Simulation summary

formula, case, theory, zero-point correction to the activation barrier [eV]
(110)-oriented Si with an otherwise H-saturated surface, "reaction AsH2* + H* → AsH* + H2(g) (elimination from an adsorbed fragment; the group's H leaves with the other site's H) at two bonded surface atoms (Si-AsH2 and Si-H), 1.25 nm² cell", r2SCAN+rVV10, -0.11